Pb substituting for Al in SrLaAlO4 (I4mm) (1 in 5) was studied in DFT-PBE, where its net spin moment of the cell equals 0.999 μB and its largest spin moment on one atom equals 0.269 μB.
Within DFT-r2SCAN, In substituting for Sn in dolomite-type SrB2SnO6 (R-3) (1 in 4) is found to have a net spin moment of the cell of 1 μB and a largest spin moment on one atom of 0.061 μB.